DFT results

compound  symmetry  method  result
ZnSr₃N₂O  P4/mmm  r2SCAN meta-GGA  volume 18.5 Å3/atom
La2NbAsO8  I-4m2  DFT (PBEsol)  K_0 115 GPa